DFT (LDA) gives the polar Pca2₁ phase of HfO2 with 12.5 cat.% Ti ((001) film with εxx = εyy = 0% in the film plane, one Hf28Ti4O64 SQS supercell, homogeneous reversal, former spacer layers carrying the polarization afterwards and former polar layers acting as spacers) (remark: not checked against measurements) an activation barrier for ferroelectric switching of 49.2 meV per formula unit, a reaction energy of polarization switching, E_final − E_initial, without dopant rearrangement of 0.3 meV per formula unit and a Ps along c (ΔP/2) of 58.4 μC/cm². RPBE on rescaled rev-vdW-DF2 geometries gives Nb in place of one Mo atom 4.0 Å below the stepped Mo(321) surface (remark: the same calculation in rev-vdW-DF2 missed its lab check on pure metals) a formation energy of substitutional Nb on the Mo site (referenced to the elemental solids) of -0.37 eV. r2SCAN+rVV10 predicts that wurtzite GaN with Ca on 25% of the cation sites and Nb on 12.5% of the cation sites (stress-free, one quasi-random Ga30Ca12Nb6N48 cell) has a V per cation of 26.33 Å³, an axial ratio of 1.609 and a mean internal coordinate u of 0.3842. HSE06-D3(BJ)//r2SCAN+rVV10 predicts that the etch step (*Si)2(*SiI)SiI → the surface without it + SiI2(g) (SiI2 leaving, with its neighbour's I) on (2×1) Si(100) with I on every dimer atom, one each (surface unit cell of 1.18 nm²) (remark: r2SCAN+rVV10 missed its lab check on desorption; a ligand bridges two atoms, which the equation doesn't show; for the first to leave a perfect terrace; includes the strain of a crowded layer) has an energy of reaction with the products at infinite separation of 5.67 eV. rev-vdW-DF2 predicts that CCHC on N/Rh(111) at an N precoverage of 6.0 atoms/nm² (1.01 nm² surface supercell) (remark: the layer has a lower arrangement that the search missed) has a smallest bond length between C of the adsorbate and Rh of the surface of 1.94 Å, a carbon–carbon bond length in the adsorbate of 1.44 Å and an adsorbate C–H bond length of 1.09 Å. DFT-PBEsol predicts that the band of the antisymmetric Si-C stretch of CH3 bonded to Si (mixed with the rock of CH3 bonded to Si; the higher in wavenumber of 2 such; 2 modes per cell) at the reacting site after the step SiMe3(NMe2) → SiMe3* + NMe2* on clean GaN(10-10) (1.0 nm² supercell) (remark: not checked against measurements; the product may have lower forms) has a per-cell infrared absorption intensity for light polarized normal to the surface of 0.1 km/mol. PBEsol on HSE06 geometries predicts that hafnium-site scandium neighboring hydrogen at an interstitial site in ordered Hf0.5Zr0.5O2 (space group #7) (polar orthorhombic phase, Hf and Zr in alternate (001) planes, charge -1, spin 1/2, about C1 symmetry, nucleus: Zr with 7 O at 2.06 to 2.30 Å, with the most spin) (remark: hardly checked against measurements for such a metal; this charge is never the stable one; much of the isotropic part may be the PAW potential's error; the isotropic part is numerically unsure by about 3 MHz; the orbital term is left out, and may be large; the isotropic part lacks core polarization) has a ⁹¹Zr isotropic hyperfine coupling constant of 26.2 MHz. HSE06 on r2SCAN+rVV10 geometries predicts that ZrO2:Lu (Pca2₁, 6.25% cation-site substitution, 1.56% of O sites vacant for charge balance) (polar-phase (111) in-plane lattice, ε∥ = 0%, this phase in its lowest-energy epitaxial orientation, single quasirandom Zr30Lu2O63 supercell) (remark: not checked against measurements) has an offset of the highest occupied level from that of the polar Pca2_1 film, aligned at the anions of 0.00 eV and a conduction band minimum relative to that of the polar Pca21 film (aligned at the anions) of 0.00 eV. HSE06-D3(BJ)//r2SCAN+rVV10 gives the ligand transfer F* + Si(CH3)3(NMe2) → NMe2* + SiF(CH3)3, which hands NMe2 to a top Mg atom (originally bonded to 5 F) on MgF2 (110) surface (surface unit cell of 1.58 nm²) (remark: not checked against measurements) an adsorption energy E_ads prior to reaction, with negative values for exothermic adsorption of -1.35 eV, a reaction energy ΔE = E(separated products) − E(separated reactants) of 1.37 eV, a reaction energy before product desorption, relative to the separated reactants of 0.41 eV and an E_des of the gaseous product of 0.96 eV. DFT-HSE06 predicts that interstitial O atom in the vicinity of the a-ZrO2/a-Al2O3 interface (d = 2.6 Å into a-Al2O3 (interface 2), coordination 2 Al + 1 O for charge +2 and 3 Al for charge -2, Fermi level at the a-ZrO2 valence-band maximum, μ from O2 molecules) (remark: one site in one model; the defect moves or rebonds away from this site; its depth differs with its charge; not checked against measurements) has a formation energy of the defect with charge q = -1 of 3.34 eV. r2SCAN on HSE06 geometries predicts that oxygen-site carbon neighboring zirconium-site titanium in monoclinic zirconia (space group #14) (charge +1, spin 1/2, on the O site with 3 Zr at a mean 2.09 Å, about C1 symmetry, nucleus: Ti with 1 C at 1.97 Å and 6 O at 1.98 to 2.28 Å, part of the defect, 1.97 Å from the atom with the most spin) (remark: this charge is never the stable one) has a ∫(ρ↑ − ρ↓) dV over the atom's Voronoi cell of 0.100 electrons. DFT-HSE06 gives aluminum-site platinum in wurtzite aluminum nitride (charge +1, spin 1, about C3v symmetry, nucleus: N with 3 Al at 1.94 Å and 1 Pt at 2.03 Å, 2.03 Å from the atom with the most spin) a Np↑ − Np↓ in the atom's PAW sphere of 0.014 electrons. DFT-r2SCAN gives the recoil ejection of H from the surface of HF-modified H:Si0.5Ge0.5(100)-(2×1) (3.3 added HF/nm², originally one H per dimer atom) (H recoil perpendicular to and away from the surface, site 1.79 Å below the outermost atom, 1 H–Ge surface bond, cell area 1.22 nm², 0 K) an initial length of the H–Ge bond to the surface of 1.53 Å and a Bader partial charge on the recoil hydrogen atom before it is kicked of -0.24 e. RPBE ΔSCF on r2SCAN+rVV10 geometries gives a C atom (in a molecule with no bond to the surface; bonded to 3 H and C) of intact adsorbed Si(nPr)Cl3 on Cu(111) (clean surface) (surface coverage 1.14 nm⁻²) (remark: not checked against measurements; at best metastable, as a reacted form is lower) a core-level C 1s binding-energy shift (relative to C bonded to 3 H and C in gaseous Si(nPr)Cl3, after adding the adsorbate-free surface's work function) of -1.56 eV. harmonic transition-state theory on optB88-vdW//rev-vdW-DF2 gives the loss of CO from adsorbed Ru(acac)(CO)2, giving Ru(acac)(CO)* and CO*, on Ru(0001) (acac: acetylacetonate) (remark: the same calculation in rev-vdW-DF2 missed its lab check on barriers; a ligand is bound by another atom than usual) a log10(kf/s⁻¹) at 200 °C of 11.5, a log10(kf/s⁻¹) at 300 °C of 12.1 and a log10(kf/s⁻¹) at 400 °C of 12.5. DFT-r2SCAN gives an O atom (bonded to 2 In, 1 Ga and 1 Zn; 2.79 Å from the defect) at two interstitial H from a split H2 (charge 0; as one H on metal and a hydroxyl; the metals nearest to either H are Zn at 1.6 Å, Ga at 2.4 Å, Zn at 2.5 Å, Ga at 2.6 Å and Zn at 2.7 Å) in amorphous InGaZnO4 of low density (5.53 g/cm³) (remark: not checked against measurements; a learned potential made the glass; with the core hole its sign may differ) an O 1s binding energy shift without final-state effects, relative to the O average in the defect-free film of 0.02 eV and an O 1s binding energy shift in the initial-state approximation, relative to the same atom without the defect of -0.49 eV.